DFT results

Bi2AuS3F (space group P2_1/m) (lattice fixed to that of AgBi2S3F) was studied in rev-vdW-DF2 (remark: doubtful: the gap is so narrow that the bands may be crossed or inverted), where its calculated smallest direct gap equals 0.686 eV. Ni2CuMg5O8 (space group P4/mmm) was studied in MACE-MPA-0 (machine-learned potential), where its lowest optical phonon at the zone centre (negative if imaginary) equals 135.1 cm⁻¹. Within r2SCAN+D3(BJ), BiAs5Se6Te3 (space group P3m1) is found to have a volume of 25.4 Å³ per atom. Within GGA-PBEsol, NiPt4Co2Fe (space group P2/m) ((100)-plane biaxial strain: +0.5%) is found to have a volume of 13.1 Å³ per atom. Within r2SCAN+SOC, Heusler SnCo2Mn is found to have a magnetic moment of 1.31 μB per atom. As measured, it has a saturation moment per atom of 1.27 μB. Fe4PbAs10O22 (space group P-1) was studied in HISS (remark: not the ground state), where its magnetic moment equals 0.54 μB per atom. Zr2Y2S7 (space group C2/m) was studied in HSE06, where its mean distance from the S site to its first shell of neighbours equals 2.629 Å. Pt2ZrVS8 (space group P3m1) (at a pressure of 1.5 GPa) was studied in r2SCAN+D3(BJ), where its volume equals 18.6 Å³ per atom.